DFT results

crystal & system & method & remark & E_ads of the molecule (negative = bound) [eV] \\
\hline
SiOCH, modeled as methylated amorphous SiO2 with 2.8 Si-CH3 and 1.4 OH per nm² & RuO4 adsorbed on a full inhibitor layer of 1,3-dimethylimidazol-2-ylidene (bound by IMe + H* → C5H9N2*; 0.7 per nm²), slab cell with a surface area of 1.45 nm² & r2SCAN+rVV10 & not checked against measurements; one patch of a glass that a learned potential made; the slab may have a lower form & -0.49 \\